Task: estimate the PET-OMAD-S (machine-learned potential) result for tetragonal ordered Sn<sub>0.8</sub>Ge<sub>0.2</sub>Te (space group No. 79).
Answer: lowest optical phonon frequency at Γ (imaginary shown as negative) 29.01 1/cm

Task: estimate the rVV10 result for monoclinic ZrNbSe<sub>4</sub> (space group No. 10).
Answer: lowest optical phonon frequency at Γ (imaginary shown as negative) 83.06 1/cm

Task: estimate the PET-OMAD-S+D3(BJ) (machine-learned potential) result for SiBiTe3 (space group R-3).
Answer: lowest optical phonon frequency at Γ (imaginary shown as negative) 35.38 1/cm

Q: What does DFT-PBEsol give for Ba2YS3 (space group P-3m1)?
A: The lowest optical phonon frequency at Γ (imaginary shown as negative) is 78.20 1/cm.

Q: What does MACE-MPA-0 (machine-learned potential) give for tetragonal Sc<sub>5</sub>PtNi<sub>4</sub> (space group No. 123)?
A: The lowest optical phonon frequency at Γ (imaginary shown as negative) is 47.51 1/cm.

Task: estimate the DFT-PBEsol result for RuRh2Pt (space group I4/mmm).
Answer: lowest optical phonon frequency at Γ (imaginary shown as negative) 168.7 1/cm

Task: estimate the SevenNet-0 (machine-learned potential) result for FeCo3Ni2 (space group P3m1).
Answer: lowest optical phonon frequency at Γ (imaginary shown as negative) 52.43 1/cm

Task: estimate the EAM (force field) result for orthorhombic TaW<sub>5</sub>Mo (space group No. 42).
Answer: lowest optical phonon frequency at Γ (imaginary shown as negative) 50.78 1/cm

Q: What does PET-OMAD-S (machine-learned potential) give for tetragonal Y<sub>2</sub>Pd<sub>2</sub>Ga (space group No. 127)?
A: The lowest optical phonon frequency at Γ (imaginary shown as negative) is 41.99 1/cm.

Task: estimate the PET-MAD-S 1.6 (machine-learned potential) result for tetragonal Th<sub>2</sub>Pd<sub>2</sub>In (space group No. 127).
Answer: lowest optical phonon frequency at Γ (imaginary shown as negative) 59.77 1/cm

Q: What does DFT-r2SCAN give for orthorhombic ordered LaP<sub>0.2</sub>As<sub>0.8</sub> (space group No. 71)?
A: The lowest optical phonon frequency at Γ (imaginary shown as negative) is 66.82 1/cm.

Task: estimate the DFT-PBEsol result for tetragonal Mn<sub>2</sub>Ga<sub>3</sub> (space group No. 83).
Answer: lowest optical phonon frequency at Γ (imaginary shown as negative) 125.6 1/cm

Q: What does DFT-PBEsol give for monoclinic ScHf<sub>2</sub>Zn<sub>9</sub> (space group No. 12)?
A: The lowest optical phonon frequency at Γ (imaginary shown as negative) is 87.40 1/cm.

Q: What does PET-OMat-S (machine-learned potential) give for orthorhombic TiTa<sub>6</sub>W<sub>5</sub> (space group No. 71)?
A: The lowest optical phonon frequency at Γ (imaginary shown as negative) is 104.0 1/cm.

Q: What does PET-OMat-S (machine-learned potential) give for tetragonal AgIn<sub>2</sub>Sn<sub>2</sub> (space group No. 107)?
A: The lowest optical phonon frequency at Γ (imaginary shown as negative) is 12.29 1/cm.

Q: What does MACE-MPA-0 (machine-learned potential) give for tetragonal SrRh<sub>2</sub>Zn<sub>2</sub> (space group No. 139)?
A: The lowest optical phonon frequency at Γ (imaginary shown as negative) is 60.67 1/cm.